Computed values

Task: estimate the GGA-PBE result for CdZnO2 (Cm) (+0.75% biaxial strain in the (001) plane).
Answer: strain energy 0.526 meV/atom and average in-plane stress (tensile positive) 0.864 GPa